First-principles data

Sn2S3Te in P3m1, No. 156, V_S[0] center (site 2 of 3), 24-atom cell, from the pure elements by PET-OMAD-S (machine-learned potential) (remark: doubtful: it includes the strain energy of another functional's geometry) -> energy of formation 1.1 eV
In3NPAs in P3m1, No. 156, (11-20) surface, 8.0 Å film by GGA-PBE -> computed band gap 0.7 eV
Cd3BeS3Se in R3m, No. 160, Cl_Se center, 1 in 4 by AM05 -> computed largest spacing between adjacent energy levels near the Fermi level 1.266 eV, computed ε(lowest unoccupied) − ε(highest occupied) 0.000 eV
LaSn2Pb in P4/mmm, No. 123 by rev-vdW-DF2 -> computed band gap 0.0 eV
BiSbSeTe2 in P-1, No. 2 by GGA-PBE -> lattice constant a 4.316 Å, lattice parameter b 7.472 Å, c-axis length 10.99 Å
CaCuO2 in P4/mmm, No. 123, V_Ca[0] center, 32-atom cell by GGA-PBE -> avg. 1NN radial relaxation around the defect (+ outward, − inward) 0.149 Å, largest displacement of a host atom 0.153 Å
kesterite-type Cu2ZnSnS4, V_Sn[0] center, 32-atom cell, from the pure elements by MACE-MPA-0 (machine-learned potential) -> energy of formation 3.0 eV
Hg2Zn3S2Te3 in Cm, No. 8, Ga_Zn center (site 1 of 3), 1 in 9 by MACE-MPA-0 (machine-learned potential) -> energy of substitution 0.5 eV